- Hf<sub>10</sub>B<sub>5</sub>Se<sub>6</sub> [P-3m1]: r²SCAN magnetic moment 0.00 μB/atom
- K<sub>3</sub>LaIrO<sub>6</sub> [R-3c]: r²SCANh magnetic moment 0.00 μB/atom
- RbPbLaF<sub>6</sub> [Imm2]: r²SCAN+U magnetic moment 0.00 μB/atom
- LiFeB<sub>2</sub>O<sub>5</sub> [P-1]: r²SCAN+U magnetic moment 0.00 μB/atom